Simulation summary

We ran HISS on ordered HfPt6Al0.5Ga0.5 (I4/mmm) and found that its near-Fermi-level density of states (DOS, window half-width ≈ 0.4 eV) is 0.372 states/eV per atom and its mixing energy relative to HfPt6Ga and HfPt6Al in the P4/mmm structure is 0.590 meV atom⁻¹.

We ran HSE06 hybrid DFT on neutral In on the Al site (InAl) (site 2 of 5) in ordered In0.125Al0.875P0.125As0.875 (Cm) (simulation box of 32 atoms) and found that its calculated width of the largest electronic gap close to E_F is 1.865 eV and its calculated E_LUMO − E_HOMO is 1.865 eV.

We ran DFT (PBEsol) on Mo at the Zr position (MoZr) in IrZr3Hf3Sb2 (P31m) (1 out of 9) and found that its near-Fermi-level density of states (DOS, window half-width ≈ 0.4 eV) is 0.702 states/eV per atom.

We ran DFT-LDA on a (010) thin film of Pt2B (t ≈ 8 Å, outermost Pt atoms replaced with Au) and found that its near-Fermi-level density of states (DOS, window half-width ≈ 0.2 eV) is 0.335 states/eV per atom.

When Ge at the Sb position (GeSb) in HgSbP (P3m1) (1 out of 9) is calculated with HSE06 hybrid DFT (remark: doubtful: it includes the strain energy of another functional's geometry), the substitution energy E_sub is -0.11 eV.

When PdMnNb2 (P4/mmm) is calculated with r²SCAN+rVV10, the near-Fermi-level density of states (DOS, window half-width ≈ 0.4 eV) is 0.702 states/eV per atom.

We ran DFT (PBEsol) on NbTi2C2N (I4mm) and found that its elastic tensor component C33 is 592.7 GPa, its elastic tensor component C44 is 183.5 GPa, its Voigt-Reuss-Hill Poisson ratio ν_VRH is 0.218, its longitudinal sound velocity v_l (polycrystalline) is 9.570 km/s, its transverse elastic wave velocity in the polycrystal is 5.747 km/s and its elastic-constant Debye temperature T_D is 874.9 K.

We ran DFT (PBEsol) on Pb at the Pt position (PbPt) (next to 3 Al and 5 Ru) in Al4NiPt4Ru3 (Cm) (1 out of 12) and found that its near-Fermi-level density of states (DOS, window half-width ≈ 0.4 eV) is 0.754 states/eV per atom.